Computed values

## CsScInTe3 in P21/m
r²SCAN+rVV10 results
density of states at the Fermi level with spin-orbit coupling: 0.23 per eV per atom

## Zn<sub>5</sub>Pt<sub>5</sub>Sr<sub>2</sub> in Pmmm, No. 47
r2SCAN meta-GGA results
density of states at the Fermi level with spin-orbit coupling: 0.32 per eV per atom

## Sc<sub>6</sub>Sb<sub>3</sub>TeSe<sub>2</sub> in C2/m, No. 12
r2SCAN meta-GGA results
density of states at the Fermi level with spin-orbit coupling: 0.49 per eV per atom

## FeNb<sub>2</sub>Ta in I4/mmm, No. 139
r2SCAN meta-GGA results
density of states at the Fermi level with spin-orbit coupling: 0.71 per eV per atom
cohesive energy including spin-orbit coupling: 6.18 eV per atom

## PtNiCo<sub>2</sub> in P4/mmm, No. 123
r2SCAN meta-GGA results
density of states at the Fermi level with spin-orbit coupling: 0.69 per eV per atom
cohesive energy including spin-orbit coupling: 4.84 eV per atom

## Bi<sub>4</sub>PdRhBa<sub>2</sub> in Amm2, No. 38
r²SCAN+rVV10 results
density of states at the Fermi level with spin-orbit coupling: 0.38 per eV per atom

## Y5Ge2Bi in I4/mcm
r2SCAN meta-GGA results
density of states at the Fermi level with spin-orbit coupling: 0.65 per eV per atom

## GaPt<sub>6</sub>Ni<sub>2</sub> in P4<sub>2</sub>/mnm, No. 136
r2SCAN meta-GGA results
density of states at the Fermi level with spin-orbit coupling: 0.69 per eV per atom